Computed values

The (310) surface of L12 NbZn3 (Pm-3m) was studied in r²SCAN+rVV10, where its surface formation energy equals 2.47 J/m².